Simulation summary

Compound & Symmetry & Functional & Diffusion Monte Carlo cohesive energy [eV atom⁻¹] \\
\hline
AlAsF₆ & R3̄, No. 148 & diffusion Monte Carlo on cohesion (with LDA's fixed nodes) & 4.33 \\